Calculated properties

hybrid DFT (HSE06) run on O vacancy with added H and Cl near the interface of SiO2 on Si0.75Ge0.25(001) strained to Si, 0.3 Å into the Si0.75Ge0.25 from interface 1 (remark: one site in one model; not checked against measurements) finished: binding energy (positive if bound) w.r.t. free H and Cl atoms, total charge 0 before and after = 5.36 eV, binding energy (positive if bound) relative to a free H atom and a free Cl atom (Fermi level at the VBM of Si0.75Ge0.25) = 5.36 eV, binding energy (positive if bound) relative to a free H atom and a free Cl atom (Fermi level at mid-gap of Si0.75Ge0.25) = 5.36 eV, binding energy (positive if bound) relative to a free H atom and a free Cl atom (Fermi level at the CBM of Si0.75Ge0.25) = 5.36 eV